Calculated properties

1. an O vacancy with added N near the interface of amorphous HfO2 on amorphous InGa3Zn2O8, 0.2 Å into the amorphous HfO2 from interface 1: HSE (remark: one site in one model; not checked against measurements) binding energy of N relative to a free N atom (positive if bound), charge state 0 before and after binding 3.87 eV